Simulation summary

| formula | symmetry | system | theory | remark | result | observed |
|---|---|---|---|---|---|---|
| ZnBeS2 | Pmn21 | - | hybrid DFT (HSE06) | - | cell parameter a 3.615 angstrom; b-axis lattice constant 7.291 angstrom; unit-cell edge length c 5.132 angstrom; density 3.401 g cm⁻³; average nearest-neighbor distance ⟨dNN⟩ 2.153 angstrom; shortest interatomic contact 2.091 angstrom | - |
| Ni2Ti4P3 | Amm2 | (010) surface plane, film thickness 21.4 Å | r2SCAN+rVV10 | doubtful: the smearing may have much effect on the result | work function Φ 3.7 eV | - |
| ordered SnS0.2Te0.8 | C2/m | neutral V_Sn center (site 2 of 3), 30-site supercell, all Δμ = 0 relative to the elemental phases | r2SCAN+rVV10 | doubtful: the cells may differ in a second way, such as a distortion that only some of them made, so their differences needn't come from the stated change | formation energy 0.5 eV | - |
| Sc3AuO6 | P-1 | (100) surface, 12.7 Å film | r2SCAN+D3(BJ) | - | E_vac − E_CBM 3.5 eV | - |
| Zn3PtY2 | Pmm2 | Al_Zn center (next to 2 Pt and 1 Zn), 1 out of 24 | vdW-DF3-opt1 | - | DOS within ~0.4 eV of EF 0.652 states/eV per atom | - |
| W3MoSe7Te | Pm | Sb substituting for Se (site 5 of 7), 1 in 28 | HSE06+D3(BJ) | doubtful: the cell isn't fully relaxed | ΔE_sub 2.3 eV | - |
| β-magnesium orthosilicate | - | Te_Mg center (site 2 of 3), 1 out of 16 | hybrid DFT (HSE06) | - | theoretical largest gap near EF 3.136 eV; theoretical HOMO-LUMO gap 3.136 eV | undoped Mg2SiO4 (forsterite, Pnma): optical gap 7.5 eV (single crystal, onset of absorption, possibly excitonic, band gap may be higher, optical transmission) |
| AuLaS2 | C2/m | Pr_La center, 1 out of 9 | PBE0 | 4f levels left out | theoretical largest gap near EF 3.174 eV; theoretical HOMO-LUMO gap 3.174 eV | - |